Compound  Space group  Theory  Result
Sc3Pd4  No. 148  DFT (r2SCAN)  absorption of a small sphere in water (400 to 700 nm) 19 μm²/μm³; absorption of a small sphere in water (700 to 1350 nm) 6.9 μm²/μm³
Fe2RuRh9  No. 123  DFT (r2SCAN)  plasma frequency 4.69 eV; rms Fermi velocity 3.47 ×10⁵ m/s; resistivity times mean free path 8.40 ×10⁻¹⁶ Ω m²; lowest plasma frequency 3.25 eV; highest plasma frequency 5.26 eV; resistivity times mean free path along best axis 6.72 ×10⁻¹⁶ Ω m²
Fe4PdPt  F-43m  DFT (r2SCAN)  net moment 2.00 μB/atom
Rb4BrClF2  No. 74  r2SCAN+rVV10 shifted to the HSE06 gap  refractive index at long wavelengths 1.55; electronic permittivity 2.39; refractive index at 589 nm 1.56; birefringence at long wavelengths 0.004; birefringence at 589 nm 0.004; Abbe number 52